Calculated properties

| Crystal | Symmetry | Method | Mass density [g/cc] | ΔE vs. competing phases [meV/atom] |
|---|---|---|---|---|
| CuCd3(O2)4 | P-1 | r2SCAN+U | 6.27 | 161 |